Relaxed structures from a DFT study of these cases:
- a 2-atom Bi cluster on bare Ge(100), with buckled dimers (p(2×2))
- a single Bi adatom on bare Ge(100), with buckled dimers (p(2×2))
- a 3-atom Bi cluster on bare Ge(100), with buckled dimers (p(2×2))
- a 4-atom Bi cluster on bare Ge(100), with buckled dimers (p(2×2))
- a 5-atom Bi cluster on bare Ge(100), with buckled dimers (p(2×2))
- a 6-atom Bi cluster on bare Ge(100), with buckled dimers (p(2×2))

They can include metastable forms and reference structures, such as a clean host or a free molecule. Learned potentials proposed many of the starting structures, and made any amorphous part.

A slab (Bi3Ge56H16, net moment 1 μB), relaxed in rev-vdW-DF2 with the first 32 atoms held:
75
Lattice="11.3135 0 0 0 11.3135 0 0 0 28.2" pbc="T T F"
H 3.683 0.842 2.007
H 9.322 0.855 2
H 4.815 1.974 2.007
H 10.459 1.992 2
H 0.855 3.665 2
H 6.499 3.683 2.007
H 1.992 4.802 2
H 7.63 4.815 2.007
H 3.665 6.512 2
H 9.34 6.499 2.007
H 4.802 7.648 2
H 10.472 7.63 2.007
H 0.842 9.34 2.007
H 6.512 9.322 2
H 1.974 10.472 2.007
H 7.648 10.459 2
Ge 2.828 0 2.938
Ge 8.485 0 2.938
Ge 0 2.828 2.938
Ge 5.657 2.828 2.938
Ge 2.828 5.657 2.938
Ge 8.485 5.657 2.938
Ge 0 8.485 2.938
Ge 5.657 8.485 2.938
Ge 1.414 1.414 4.352
Ge 7.071 1.414 4.352
Ge 4.243 4.242 4.352
Ge 9.899 4.242 4.352
Ge 1.414 7.071 4.352
Ge 7.071 7.071 4.352
Ge 4.243 9.899 4.352
Ge 9.899 9.899 4.352
Ge 5.636 0.002 5.805
Ge 11.294 0.049 5.784
Ge 2.799 2.834 5.812
Ge 8.514 2.822 5.813
Ge 0.019 5.607 5.784
Ge 5.678 5.654 5.805
Ge 2.894 8.446 5.78
Ge 8.42 8.523 5.781
Ge 9.829 7.026 7.079
Ge 1.485 9.943 7.079
Ge 4.202 1.401 7.242
Ge 7.111 4.255 7.242
Ge 9.92 1.449 7.333
Ge 1.394 4.207 7.333
Ge 4.288 7.045 7.311
Ge 7.025 9.924 7.311
Ge 0 8.485 8.269
Ge 5.657 2.827 8.623
Ge 8.458 0.028 8.748
Ge 2.856 5.628 8.748
Ge 8.536 5.686 8.699
Ge 2.779 11.283 8.699
Ge 5.657 8.485 8.845
Ge 0 2.828 8.915
Ge 1.28 7.168 9.838
Ge 10.034 9.801 9.838
Ge 7.125 1.554 10.227
Ge 4.189 4.101 10.226
Ge 1.52 1.388 10.327
Ge 9.794 4.268 10.327
Ge 7.183 7.122 10.311
Ge 4.13 9.846 10.311
Ge 4.952 0.733 11.089
Ge 6.362 4.922 11.088
Ge 10.957 6.241 11.446
Ge 0.356 10.73 11.447
Ge 9.218 8.115 11.451
Ge 2.094 8.855 11.452
Ge 3.225 2.433 11.92
Ge 8.09 3.223 11.921
Bi 1.621 6.848 13.395
Bi 9.686 10.125 13.392
Bi 11.311 8.489 15.294

A slab (Bi4Ge56H16), relaxed in r2SCAN+rVV10 with the first 32 atoms held:
76
Lattice="11.3135 0 0 0 11.3135 0 0 0 28.2" pbc="T T F"
H 3.683 0.842 2.007
H 9.322 0.855 2
H 4.815 1.974 2.007
H 10.459 1.992 2
H 0.855 3.665 2
H 6.499 3.683 2.007
H 1.992 4.802 2
H 7.63 4.815 2.007
H 3.665 6.512 2
H 9.34 6.499 2.007
H 4.802 7.648 2
H 10.472 7.63 2.007
H 0.842 9.34 2.007
H 6.512 9.322 2
H 1.974 10.472 2.007
H 7.648 10.459 2
Ge 2.828 0 2.938
Ge 8.485 0 2.938
Ge 0 2.828 2.938
Ge 5.657 2.828 2.938
Ge 2.828 5.657 2.938
Ge 8.485 5.657 2.938
Ge 0 8.485 2.938
Ge 5.657 8.485 2.938
Ge 1.414 1.414 4.352
Ge 7.071 1.414 4.352
Ge 4.243 4.242 4.352
Ge 9.899 4.242 4.352
Ge 1.414 7.071 4.352
Ge 7.071 7.071 4.352
Ge 4.243 9.899 4.352
Ge 9.899 9.899 4.352
Ge 2.861 8.447 5.748
Ge 5.656 -0.001 5.772
Ge 11.29 0.027 5.75
Ge 8.509 2.808 5.762
Ge 2.798 2.861 5.772
Ge 0.013 5.634 5.774
Ge 5.651 5.658 5.755
Ge 8.476 8.503 5.768
Ge 1.421 9.893 7.038
Ge 4.228 1.446 7.126
Ge 7.079 4.238 7.105
Ge 9.898 7.063 7.121
Ge 9.914 1.433 7.249
Ge 4.245 7.028 7.23
Ge 7.076 9.914 7.228
Ge 1.396 4.235 7.28
Ge 0.053 8.479 8.435
Ge 2.788 11.308 8.434
Ge 5.69 2.824 8.524
Ge 8.507 5.62 8.517
Ge 5.66 8.461 8.641
Ge 8.47 0.037 8.68
Ge 2.836 5.64 8.739
Ge 11.283 2.853 8.779
Ge 4.187 9.941 9.897
Ge 9.972 9.853 9.892
Ge 1.425 1.29 10.031
Ge 7.102 7.016 10.038
Ge 1.396 7.167 10.039
Ge 7.132 1.58 10.081
Ge 4.255 4.123 10.133
Ge 9.75 4.263 10.16
Ge 6.41 4.872 10.976
Ge 5.223 0.443 11.128
Ge 9.053 7.982 11.131
Ge 2.374 9.07 11.247
Ge 3.372 2.104 11.256
Ge 10.817 6.234 11.269
Ge 0.474 10.698 11.25
Ge 8.124 3.183 11.756
Bi 4.195 0.913 13.648
Bi 10.015 7.513 13.653
Bi 2.882 9.476 13.931
Bi 11.288 10.287 13.934

A slab (Bi4Ge56H16), relaxed in r2SCAN+rVV10 with the first 32 atoms held:
76
Lattice="11.3135 0 0 0 11.3135 0 0 0 28.2" pbc="T T F"
H 3.683 0.842 2.007
H 9.322 0.855 2
H 4.815 1.974 2.007
H 10.459 1.992 2
H 0.855 3.665 2
H 6.499 3.683 2.007
H 1.992 4.802 2
H 7.63 4.815 2.007
H 3.665 6.512 2
H 9.34 6.499 2.007
H 4.802 7.648 2
H 10.472 7.63 2.007
H 0.842 9.34 2.007
H 6.512 9.322 2
H 1.974 10.472 2.007
H 7.648 10.459 2
Ge 2.828 0 2.938
Ge 8.485 0 2.938
Ge 0 2.828 2.938
Ge 5.657 2.828 2.938
Ge 2.828 5.657 2.938
Ge 8.485 5.657 2.938
Ge 0 8.485 2.938
Ge 5.657 8.485 2.938
Ge 1.414 1.414 4.352
Ge 7.071 1.414 4.352
Ge 4.243 4.242 4.352
Ge 9.899 4.242 4.352
Ge 1.414 7.071 4.352
Ge 7.071 7.071 4.352
Ge 4.243 9.899 4.352
Ge 9.899 9.899 4.352
Ge 5.662 0 5.761
Ge 11.308 0 5.76
Ge 8.517 2.792 5.754
Ge 2.8 2.866 5.763
Ge 0.023 5.643 5.758
Ge 5.634 5.67 5.758
Ge 2.856 8.447 5.763
Ge 8.453 8.521 5.754
Ge 4.236 1.441 7.11
Ge 7.071 4.218 7.072
Ge 9.899 7.094 7.071
Ge 1.42 9.872 7.11
Ge 9.92 1.396 7.238
Ge 7.05 9.917 7.238
Ge 1.423 4.265 7.26
Ge 4.234 7.048 7.26
Ge 8.485 5.656 8.392
Ge 2.828 -0.001 8.485
Ge 5.644 2.863 8.501
Ge 0.012 8.449 8.5
Ge 8.485 0 8.69
Ge 0.022 2.808 8.68
Ge 5.635 8.505 8.68
Ge 2.828 5.657 8.76
Ge 9.843 4.311 9.909
Ge 7.127 7.002 9.909
Ge 9.911 9.812 10.05
Ge 1.57 1.456 10.076
Ge 7.06 1.501 10.05
Ge 4.26 4.124 10.092
Ge 1.397 7.189 10.092
Ge 4.087 9.858 10.076
Ge 4.907 0.705 10.87
Ge 0.751 10.609 10.869
Ge 7.99 3.45 11.249
Ge 6.184 5.184 11.228
Ge 10.787 6.13 11.228
Ge 8.98 7.864 11.248
Ge 3.26 2.435 11.676
Ge 2.398 8.878 11.675
Bi 6.325 5.661 13.947
Bi 10.645 5.652 13.948
Bi 8.478 3.506 13.956
Bi 8.491 7.808 13.955

A slab (Bi4Ge56H16), relaxed in r2SCAN+rVV10 with the first 32 atoms held:
76
Lattice="11.3135 0 0 0 11.3135 0 0 0 28.2" pbc="T T F"
H 3.683 0.842 2.007
H 9.322 0.855 2
H 4.815 1.974 2.007
H 10.459 1.992 2
H 0.855 3.665 2
H 6.499 3.683 2.007
H 1.992 4.802 2
H 7.63 4.815 2.007
H 3.665 6.512 2
H 9.34 6.499 2.007
H 4.802 7.648 2
H 10.472 7.63 2.007
H 0.842 9.34 2.007
H 6.512 9.322 2
H 1.974 10.472 2.007
H 7.648 10.459 2
Ge 2.828 0 2.938
Ge 8.485 0 2.938
Ge 0 2.828 2.938
Ge 5.657 2.828 2.938
Ge 2.828 5.657 2.938
Ge 8.485 5.657 2.938
Ge 0 8.485 2.938
Ge 5.657 8.485 2.938
Ge 1.414 1.414 4.352
Ge 7.071 1.414 4.352
Ge 4.243 4.242 4.352
Ge 9.899 4.242 4.352
Ge 1.414 7.071 4.352
Ge 7.071 7.071 4.352
Ge 4.243 9.899 4.352
Ge 9.899 9.899 4.352
Ge 8.546 2.79 5.748
Ge 2.781 2.864 5.747
Ge 0 0.005 5.764
Ge 5.639 5.69 5.752
Ge 11.3 5.655 5.769
Ge 2.86 8.473 5.771
Ge 8.448 8.511 5.767
Ge 5.676 11.268 5.752
Ge 4.202 1.387 7.029
Ge 7.12 4.256 7.029
Ge 9.855 7.079 7.136
Ge 1.435 9.908 7.136
Ge 1.386 4.262 7.241
Ge 9.932 1.391 7.259
Ge 4.263 7.092 7.261
Ge 7.053 9.878 7.278
Ge 5.688 2.794 8.262
Ge 2.849 0.025 8.532
Ge 8.414 5.673 8.53
Ge 11.311 8.483 8.502
Ge 0.012 2.833 8.73
Ge 2.811 5.676 8.661
Ge 8.505 11.293 8.69
Ge 5.649 8.479 8.795
Ge 4.371 4.138 9.742
Ge 6.973 1.497 9.859
Ge 9.791 4.262 10.059
Ge 1.46 7.214 10.089
Ge 9.865 9.754 10.092
Ge 4.111 9.941 10.101
Ge 1.536 1.451 10.151
Ge 7.158 7.033 10.181
Ge 10.611 6.402 10.896
Ge 0.707 10.582 10.913
Ge 5.214 0.528 11.251
Ge 3.556 2.427 11.301
Ge 7.864 3.289 11.269
Ge 6.053 5.04 11.281
Ge 8.895 8.062 11.71
Ge 2.432 8.918 11.682
Bi 4.236 4.285 13.295
Bi 8.501 2.126 13.643
Bi 6.372 11.294 13.651
Bi 5.915 2.583 15.101

A slab (Bi4Ge56H16), relaxed in PBEsol with the first 32 atoms held:
76
Lattice="11.3135 0 0 0 11.3135 0 0 0 28.2" pbc="T T F"
H 3.683 0.842 2.007
H 9.322 0.855 2
H 4.815 1.974 2.007
H 10.459 1.992 2
H 0.855 3.665 2
H 6.499 3.683 2.007
H 1.992 4.802 2
H 7.63 4.815 2.007
H 3.665 6.512 2
H 9.34 6.499 2.007
H 4.802 7.648 2
H 10.472 7.63 2.007
H 0.842 9.34 2.007
H 6.512 9.322 2
H 1.974 10.472 2.007
H 7.648 10.459 2
Ge 2.828 0 2.938
Ge 8.485 0 2.938
Ge 0 2.828 2.938
Ge 5.657 2.828 2.938
Ge 2.828 5.657 2.938
Ge 8.485 5.657 2.938
Ge 0 8.485 2.938
Ge 5.657 8.485 2.938
Ge 1.414 1.414 4.352
Ge 7.071 1.414 4.352
Ge 4.243 4.242 4.352
Ge 9.899 4.242 4.352
Ge 1.414 7.071 4.352
Ge 7.071 7.071 4.352
Ge 4.243 9.899 4.352
Ge 9.899 9.899 4.352
Ge 5.66 0.003 5.766
Ge 11.307 -0.001 5.763
Ge 8.517 2.791 5.76
Ge 2.8 2.868 5.768
Ge 0.023 5.641 5.761
Ge 5.635 5.668 5.765
Ge 2.856 8.446 5.768
Ge 8.453 8.521 5.759
Ge 4.234 1.444 7.127
Ge 7.071 4.215 7.09
Ge 9.901 7.091 7.081
Ge 1.413 9.867 7.119
Ge 9.92 1.395 7.244
Ge 7.05 9.919 7.244
Ge 1.426 4.27 7.268
Ge 4.234 7.048 7.268
Ge 8.487 5.658 8.416
Ge 5.649 2.859 8.537
Ge 0.003 8.447 8.516
Ge 2.821 11.307 8.498
Ge 0.025 2.808 8.687
Ge 5.632 8.51 8.686
Ge 8.489 11.31 8.698
Ge 2.828 5.661 8.777
Ge 9.853 4.31 9.933
Ge 7.122 7.009 9.928
Ge 1.583 1.474 10.091
Ge 7.077 1.494 10.086
Ge 4.25 4.122 10.12
Ge 1.404 7.204 10.108
Ge 9.918 9.817 10.065
Ge 4.079 9.854 10.085
Ge 4.898 0.715 10.858
Ge 0.778 10.615 10.858
Ge 7.993 3.458 11.28
Ge 6.179 5.186 11.254
Ge 10.792 6.138 11.251
Ge 8.981 7.866 11.272
Ge 3.265 2.432 11.706
Ge 2.4 8.887 11.7
Bi 8.492 3.528 13.986
Bi 6.343 5.666 13.973
Bi 10.644 5.673 13.972
Bi 8.495 7.811 13.982

A slab (Bi4Ge56H16), relaxed in rev-vdW-DF2 with the first 32 atoms held:
76
Lattice="11.3135 0 0 0 11.3135 0 0 0 28.2" pbc="T T F"
H 3.683 0.842 2.007
H 9.322 0.855 2
H 4.815 1.974 2.007
H 10.459 1.992 2
H 0.855 3.665 2
H 6.499 3.683 2.007
H 1.992 4.802 2
H 7.63 4.815 2.007
H 3.665 6.512 2
H 9.34 6.499 2.007
H 4.802 7.648 2
H 10.472 7.63 2.007
H 0.842 9.34 2.007
H 6.512 9.322 2
H 1.974 10.472 2.007
H 7.648 10.459 2
Ge 2.828 0 2.938
Ge 8.485 0 2.938
Ge 0 2.828 2.938
Ge 5.657 2.828 2.938
Ge 2.828 5.657 2.938
Ge 8.485 5.657 2.938
Ge 0 8.485 2.938
Ge 5.657 8.485 2.938
Ge 1.414 1.414 4.352
Ge 7.071 1.414 4.352
Ge 4.243 4.242 4.352
Ge 9.899 4.242 4.352
Ge 1.414 7.071 4.352
Ge 7.071 7.071 4.352
Ge 4.243 9.899 4.352
Ge 9.899 9.899 4.352
Ge 5.66 0.002 5.793
Ge 8.513 2.796 5.791
Ge 2.802 2.864 5.8
Ge 0.021 5.645 5.793
Ge 5.636 5.668 5.793
Ge 2.855 8.449 5.8
Ge 8.457 8.517 5.791
Ge 11.31 11.311 5.792
Ge 4.239 1.439 7.187
Ge 7.066 4.219 7.153
Ge 9.904 7.094 7.153
Ge 1.418 9.874 7.187
Ge 9.921 1.396 7.293
Ge 1.423 4.267 7.32
Ge 4.234 7.046 7.32
Ge 7.049 9.917 7.294
Ge 8.485 5.656 8.512
Ge 2.828 0 8.601
Ge 5.643 2.859 8.621
Ge 0.013 8.454 8.621
Ge 8.485 0 8.771
Ge 0.025 2.803 8.766
Ge 5.632 8.51 8.766
Ge 2.828 5.657 8.852
Ge 9.854 4.3 10.047
Ge 7.116 7.014 10.047
Ge 1.573 1.474 10.214
Ge 7.069 1.485 10.19
Ge 4.236 4.118 10.231
Ge 1.421 7.196 10.231
Ge 4.084 9.839 10.214
Ge 9.902 9.828 10.19
Ge 4.898 0.701 11.039
Ge 0.759 10.612 11.039
Ge 7.994 3.445 11.419
Ge 6.161 5.194 11.394
Ge 10.809 6.119 11.394
Ge 8.977 7.868 11.418
Ge 3.23 2.463 11.886
Ge 2.427 8.851 11.886
Bi 6.308 5.661 14.149
Bi 10.663 5.653 14.149
Bi 8.478 3.485 14.158
Bi 8.492 7.828 14.157

A slab (Bi4Ge56H16), relaxed in PBEsol with the first 32 atoms held:
76
Lattice="11.3135 0 0 0 11.3135 0 0 0 28.2" pbc="T T F"
H 3.683 0.842 2.007
H 9.322 0.855 2
H 4.815 1.974 2.007
H 10.459 1.992 2
H 0.855 3.665 2
H 6.499 3.683 2.007
H 1.992 4.802 2
H 7.63 4.815 2.007
H 3.665 6.512 2
H 9.34 6.499 2.007
H 4.802 7.648 2
H 10.472 7.63 2.007
H 0.842 9.34 2.007
H 6.512 9.322 2
H 1.974 10.472 2.007
H 7.648 10.459 2
Ge 2.828 0 2.938
Ge 8.485 0 2.938
Ge 0 2.828 2.938
Ge 5.657 2.828 2.938
Ge 2.828 5.657 2.938
Ge 8.485 5.657 2.938
Ge 0 8.485 2.938
Ge 5.657 8.485 2.938
Ge 1.414 1.414 4.352
Ge 7.071 1.414 4.352
Ge 4.243 4.242 4.352
Ge 9.899 4.242 4.352
Ge 1.414 7.071 4.352
Ge 7.071 7.071 4.352
Ge 4.243 9.899 4.352
Ge 9.899 9.899 4.352
Ge 0.005 0.001 5.773
Ge 8.547 2.789 5.752
Ge 2.779 2.866 5.754
Ge 5.636 5.691 5.755
Ge 11.297 5.656 5.771
Ge 2.861 8.473 5.777
Ge 8.447 8.511 5.772
Ge 5.671 11.269 5.76
Ge 4.187 1.38 7.048
Ge 7.114 4.252 7.033
Ge 9.843 7.064 7.145
Ge 1.383 4.266 7.247
Ge 1.434 9.897 7.157
Ge 9.936 1.393 7.266
Ge 4.269 7.099 7.269
Ge 7.053 9.881 7.287
Ge 5.687 2.788 8.278
Ge 8.405 5.657 8.544
Ge 11.297 8.466 8.516
Ge 2.835 0.024 8.577
Ge 0.011 2.838 8.743
Ge 2.808 5.684 8.665
Ge 8.507 11.296 8.698
Ge 5.656 8.481 8.813
Ge 4.378 4.157 9.752
Ge 6.984 1.502 9.887
Ge 9.8 4.277 10.075
Ge 1.485 7.231 10.109
Ge 9.868 9.754 10.095
Ge 4.117 9.937 10.137
Ge 1.538 1.484 10.197
Ge 7.178 7.046 10.194
Ge 10.617 6.442 10.883
Ge 0.73 10.585 10.894
Ge 5.222 0.533 11.287
Ge 3.579 2.446 11.324
Ge 7.872 3.3 11.302
Ge 6.066 5.051 11.295
Ge 8.903 8.083 11.736
Ge 2.434 8.928 11.716
Bi 4.261 4.301 13.304
Bi 6.349 0.033 13.711
Bi 8.467 2.172 13.705
Bi 5.891 2.628 15.154

A slab (Bi4Ge56H16), relaxed in rev-vdW-DF2 with the first 32 atoms held:
76
Lattice="11.3135 0 0 0 11.3135 0 0 0 28.2" pbc="T T F"
H 3.683 0.842 2.007
H 9.322 0.855 2
H 4.815 1.974 2.007
H 10.459 1.992 2
H 0.855 3.665 2
H 6.499 3.683 2.007
H 1.992 4.802 2
H 7.63 4.815 2.007
H 3.665 6.512 2
H 9.34 6.499 2.007
H 4.802 7.648 2
H 10.472 7.63 2.007
H 0.842 9.34 2.007
H 6.512 9.322 2
H 1.974 10.472 2.007
H 7.648 10.459 2
Ge 2.828 0 2.938
Ge 8.485 0 2.938
Ge 0 2.828 2.938
Ge 5.657 2.828 2.938
Ge 2.828 5.657 2.938
Ge 8.485 5.657 2.938
Ge 0 8.485 2.938
Ge 5.657 8.485 2.938
Ge 1.414 1.414 4.352
Ge 7.071 1.414 4.352
Ge 4.243 4.242 4.352
Ge 9.899 4.242 4.352
Ge 1.414 7.071 4.352
Ge 7.071 7.071 4.352
Ge 4.243 9.899 4.352
Ge 9.899 9.899 4.352
Ge 0.004 0.001 5.798
Ge 8.544 2.793 5.785
Ge 2.783 2.861 5.785
Ge 5.64 5.689 5.787
Ge 11.296 5.66 5.802
Ge 2.857 8.475 5.81
Ge 8.451 8.509 5.805
Ge 5.673 11.27 5.787
Ge 4.199 1.383 7.108
Ge 7.121 4.26 7.106
Ge 9.855 7.076 7.215
Ge 1.434 9.912 7.216
Ge 9.933 1.39 7.316
Ge 1.385 4.266 7.298
Ge 4.266 7.093 7.323
Ge 7.049 9.879 7.339
Ge 5.689 2.794 8.374
Ge 8.414 5.675 8.649
Ge 0 8.479 8.618
Ge 2.839 0.032 8.655
Ge 0.012 2.834 8.815
Ge 2.808 5.679 8.751
Ge 8.508 11.292 8.779
Ge 5.648 8.482 8.89
Ge 4.367 4.147 9.879
Ge 6.978 1.49 9.998
Ge 9.804 4.256 10.198
Ge 1.482 7.216 10.229
Ge 9.849 9.751 10.227
Ge 4.099 9.922 10.24
Ge 1.519 1.469 10.302
Ge 7.165 7.061 10.321
Ge 10.615 6.41 11.065
Ge 0.707 10.575 11.082
Ge 5.225 0.506 11.424
Ge 7.867 3.286 11.441
Ge 3.557 2.438 11.476
Ge 6.04 5.067 11.453
Ge 8.871 8.097 11.923
Ge 2.461 8.889 11.898
Bi 4.231 4.298 13.501
Bi 8.524 2.131 13.844
Bi 6.38 11.28 13.857
Bi 5.92 2.586 15.326

A slab (Bi5Ge56H16, net moment 1 μB), relaxed in r2SCAN+rVV10 with the first 32 atoms held:
77
Lattice="11.3135 0 0 0 11.3135 0 0 0 28.2" pbc="T T F"
H 3.683 0.842 2.007
H 9.322 0.855 2
H 4.815 1.974 2.007
H 10.459 1.992 2
H 0.855 3.665 2
H 6.499 3.683 2.007
H 1.992 4.802 2
H 7.63 4.815 2.007
H 3.665 6.512 2
H 9.34 6.499 2.007
H 4.802 7.648 2
H 10.472 7.63 2.007
H 0.842 9.34 2.007
H 6.512 9.322 2
H 1.974 10.472 2.007
H 7.648 10.459 2
Ge 2.828 0 2.938
Ge 8.485 0 2.938
Ge 0 2.828 2.938
Ge 5.657 2.828 2.938
Ge 2.828 5.657 2.938
Ge 8.485 5.657 2.938
Ge 0 8.485 2.938
Ge 5.657 8.485 2.938
Ge 1.414 1.414 4.352
Ge 7.071 1.414 4.352
Ge 4.243 4.242 4.352
Ge 9.899 4.242 4.352
Ge 1.414 7.071 4.352
Ge 7.071 7.071 4.352
Ge 4.243 9.899 4.352
Ge 9.899 9.899 4.352
Ge 5.697 11.298 5.745
Ge 11.285 0.018 5.754
Ge 8.488 2.805 5.765
Ge 2.801 2.869 5.756
Ge 0.022 5.66 5.766
Ge 5.634 5.667 5.762
Ge 2.845 8.434 5.755
Ge 8.48 8.504 5.768
Ge 4.275 1.444 7.048
Ge 7.046 4.227 7.119
Ge 9.927 7.094 7.138
Ge 1.386 9.859 7.062
Ge 9.896 1.423 7.242
Ge 7.088 9.908 7.239
Ge 1.413 4.274 7.254
Ge 4.215 7.022 7.259
Ge 2.857 11.289 8.297
Ge 8.498 5.639 8.448
Ge 5.598 2.852 8.528
Ge 0 8.528 8.569
Ge 5.651 8.464 8.624
Ge 8.493 0.022 8.717
Ge 11.305 2.86 8.676
Ge 2.805 5.631 8.802
Ge 1.53 1.314 9.789
Ge 7.117 6.986 9.911
Ge 4.167 9.957 9.858
Ge 7.02 1.518 10.009
Ge 9.831 4.326 10.064
Ge 1.342 7.157 10.132
Ge 9.945 9.899 10.129
Ge 4.247 4.112 10.195
Ge 5.192 0.402 11.178
Ge 7.946 3.376 11.344
Ge 6.154 5.219 11.321
Ge 8.84 8.024 11.304
Ge 2.372 9.097 11.274
Ge 0.624 10.904 11.253
Ge 3.282 2.052 11.358
Ge 10.707 6.245 11.355
Bi 1.659 0.982 13.479
Bi 5.408 6.552 13.566
Bi 5.732 10.891 13.711
Bi 7.67 8.484 13.765
Bi 3.024 9.581 13.926

A slab (Bi5Ge56H16, net moment 1 μB), relaxed in r2SCAN+rVV10 with the first 32 atoms held:
77
Lattice="11.3135 0 0 0 11.3135 0 0 0 28.2" pbc="T T F"
H 3.683 0.842 2.007
H 9.322 0.855 2
H 4.815 1.974 2.007
H 10.459 1.992 2
H 0.855 3.665 2
H 6.499 3.683 2.007
H 1.992 4.802 2
H 7.63 4.815 2.007
H 3.665 6.512 2
H 9.34 6.499 2.007
H 4.802 7.648 2
H 10.472 7.63 2.007
H 0.842 9.34 2.007
H 6.512 9.322 2
H 1.974 10.472 2.007
H 7.648 10.459 2
Ge 2.828 0 2.938
Ge 8.485 0 2.938
Ge 0 2.828 2.938
Ge 5.657 2.828 2.938
Ge 2.828 5.657 2.938
Ge 8.485 5.657 2.938
Ge 0 8.485 2.938
Ge 5.657 8.485 2.938
Ge 1.414 1.414 4.352
Ge 7.071 1.414 4.352
Ge 4.243 4.242 4.352
Ge 9.899 4.242 4.352
Ge 1.414 7.071 4.352
Ge 7.071 7.071 4.352
Ge 4.243 9.899 4.352
Ge 9.899 9.899 4.352
Ge 5.66 0.001 5.764
Ge 11.307 0.004 5.759
Ge 8.518 2.789 5.753
Ge 2.802 2.864 5.766
Ge 0.026 5.641 5.757
Ge 5.63 5.671 5.757
Ge 2.859 8.447 5.762
Ge 8.452 8.523 5.753
Ge 4.237 1.442 7.123
Ge 7.065 4.213 7.063
Ge 9.901 7.094 7.064
Ge 1.426 9.88 7.101
Ge 9.919 1.396 7.244
Ge 7.049 9.917 7.241
Ge 1.424 4.263 7.263
Ge 4.233 7.048 7.265
Ge 8.482 5.652 8.374
Ge 5.649 2.866 8.515
Ge 0.021 8.457 8.479
Ge 2.828 11.308 8.498
Ge 0.018 2.812 8.688
Ge 5.638 8.502 8.686
Ge 8.483 11.311 8.697
Ge 2.826 5.656 8.766
Ge 9.831 4.324 9.901
Ge 7.14 6.991 9.899
Ge 9.922 9.802 10.034
Ge 1.563 1.455 10.088
Ge 7.064 1.498 10.07
Ge 4.258 4.128 10.108
Ge 1.39 7.202 10.079
Ge 4.089 9.849 10.091
Ge 4.91 0.696 10.885
Ge 0.743 10.611 10.891
Ge 6.186 5.19 11.241
Ge 10.798 6.13 11.232
Ge 7.997 3.454 11.266
Ge 8.976 7.876 11.256
Ge 3.26 2.43 11.684
Ge 2.389 8.868 11.688
Bi 11.195 5.099 13.715
Bi 7.933 8.367 13.711
Bi 6.427 5.753 13.947
Bi 8.57 3.611 13.963
Bi 10.389 7.558 15.179

A slab (Bi5Ge56H16, net moment 1 μB), relaxed in PBEsol with the first 32 atoms held:
77
Lattice="11.3135 0 0 0 11.3135 0 0 0 28.2" pbc="T T F"
H 3.683 0.842 2.007
H 9.322 0.855 2
H 4.815 1.974 2.007
H 10.459 1.992 2
H 0.855 3.665 2
H 6.499 3.683 2.007
H 1.992 4.802 2
H 7.63 4.815 2.007
H 3.665 6.512 2
H 9.34 6.499 2.007
H 4.802 7.648 2
H 10.472 7.63 2.007
H 0.842 9.34 2.007
H 6.512 9.322 2
H 1.974 10.472 2.007
H 7.648 10.459 2
Ge 2.828 0 2.938
Ge 8.485 0 2.938
Ge 0 2.828 2.938
Ge 5.657 2.828 2.938
Ge 2.828 5.657 2.938
Ge 8.485 5.657 2.938
Ge 0 8.485 2.938
Ge 5.657 8.485 2.938
Ge 1.414 1.414 4.352
Ge 7.071 1.414 4.352
Ge 4.243 4.242 4.352
Ge 9.899 4.242 4.352
Ge 1.414 7.071 4.352
Ge 7.071 7.071 4.352
Ge 4.243 9.899 4.352
Ge 9.899 9.899 4.352
Ge 11.284 0.017 5.754
Ge 8.492 2.804 5.77
Ge 2.802 2.865 5.765
Ge 0.024 5.661 5.768
Ge 5.647 5.659 5.769
Ge 2.852 8.428 5.755
Ge 8.467 8.517 5.771
Ge 5.693 11.301 5.755
Ge 4.296 1.468 7.076
Ge 7.056 4.22 7.145
Ge 9.928 7.111 7.131
Ge 1.404 9.868 7.06
Ge 9.893 1.412 7.245
Ge 1.409 4.275 7.26
Ge 4.217 7.01 7.257
Ge 7.084 9.918 7.26
Ge 2.863 11.304 8.314
Ge 8.511 5.674 8.478
Ge 5.619 2.85 8.586
Ge 5.636 8.459 8.626
Ge 11.309 8.553 8.568
Ge 8.456 0.067 8.743
Ge 11.286 2.869 8.675
Ge 2.835 5.597 8.804
Ge 1.518 1.333 9.796
Ge 7.055 6.955 9.943
Ge 4.163 9.953 9.875
Ge 7.084 1.618 10.105
Ge 9.66 4.134 10.111
Ge 1.374 7.151 10.11
Ge 9.935 9.934 10.119
Ge 4.276 4.122 10.254
Ge 10.53 6.276 10.893
Ge 5.227 0.405 11.169
Ge 8.769 8.083 11.279
Ge 2.347 9.114 11.294
Ge 0.609 10.921 11.26
Ge 3.294 2.033 11.363
Ge 6.225 5.148 11.412
Ge 8.014 3.248 11.803
Bi 1.694 0.948 13.483
Bi 5.316 6.711 13.46
Bi 5.705 10.892 13.722
Bi 7.641 8.493 13.788
Bi 3.033 9.534 13.94
